{"formula": "W(Co) Σ3 (111)/[1-10] symmetric tilt grain boundary, bcc W host with Co at the boundary", "case": "1 solute atom per 0.70 nm²", "xc": "RPBE", "remark": "the same calculation in r2SCAN missed its lab check", "segregation energy from a substitutional site in bulk W (negative if bound) (most stable site) [eV]": -1.65}